DFT results

## In$_3$Ga$_3$P$_2$Sb$_2$As$_2$ (C2)
evGW0@r²SCAN results
computed bandgap: 0.7 eV

## Co$_2$AlSiGe$_2$ (P-4m2)
DFT-LDA results
computed bandgap: 0.0 eV

## Ag$_3$SeF$_2$(0 1 0) (Immm), 7.7 Å slab
GGA-PBEsol results
computed bandgap: 0.0 eV

## MgCd2Se3 (P-3m1), (10-10) surface, 3.4 Å film
HSE results
computed bandgap: 1.6 eV

## magnesium gold antimonide (MgAuSb), thin (110)-oriented layer, approximately 11 Å thick, indexed in the ordered unit cell, with Cd on the outermost Mg sites
r²SCAN results
computed bandgap: 0.0 eV

## calcium iridium phosphide (CaIrP) (I4$_1$md)
r²SCAN-L results
computed bandgap: 0.0 eV

## ordered Cd$_{0.4}$Zn$_{0.6}$S(0 1 0) (Cm), 5.8 Å slab
WC results
computed bandgap: 2.1 eV

## Pb$_2$GeBr$_6$ (C2/m)
r²SCAN0+SOC results
computed bandgap: 3.6 eV